RuRh2CoAl4 (No. 99) by WC => density of states N(E) averaged over approximately EF ± 0.2 eV 0.301 states/eV per atom